First-principles data

InAlAsBi (P-4m2) was studied in PBEsol, where its V/N equals 29.8 A^3/atom.
SnGe5P6 (Cm, No. 8) (at p = 6 GPa) was studied in rVV10, where its V/N equals 21.0 A^3/atom.